[BEEF-vdW] monoclinic CuNiGe3O8 (No. 8), (100) biaxial strain, ε∥ = -2.25%, ε⊥ = 0 (remark: doubtful): energy relative to the unstrained cell = 29.81 meV/atom, mean in-plane stress, positive in tension = -10.13 GPa
[LDA] rhombohedral Sn6Si3Ge (No. 160), +1% strain along the [11-20] axis, no transverse cell relaxation: energy relative to the unstrained cell = 0.845 meV/atom, uniaxial stress, positive in tension = 1.026 GPa
[GGA-PBEsol] B4 ZnO, +0.8% (10-10) biaxial strain: energy relative to the unstrained cell = 0.542 meV/atom, mean in-plane stress, positive in tension = 1.460 GPa
[r²SCAN] cubic Au2S (No. 224), uniaxially strained by +1.6% along [111]: energy relative to the unstrained cell = 0.325 meV/atom, uniaxial stress, positive in tension = 0.270 GPa
[CHGNet 0.3.0 (machine-learned potential)] CrB-type YSi (Cmcm), -4.5% uniaxial strain along [010]: energy relative to the unstrained cell = 9.615 meV/atom, uniaxial stress, positive in tension = -3.563 GPa
[SevenNet-0 (machine-learned potential)] hcp Au, uniaxially strained by +0.5% along [11-20]: energy relative to the unstrained cell = 0.040 meV/atom, uniaxial stress, positive in tension = 0.136 GPa
[GGA-PBEsol] tetragonal Cs2SrF4 (No. 139), +1% (001) biaxial strain: energy relative to the unstrained cell = 0.995 meV/atom, mean in-plane stress, positive in tension = 0.664 GPa
[rev-vdW-DF2] hexagonal BN (No. 187), uniaxially strained by -3% along [1-100]: energy relative to the unstrained cell = 21.89 meV/atom, uniaxial stress, positive in tension = -26.47 GPa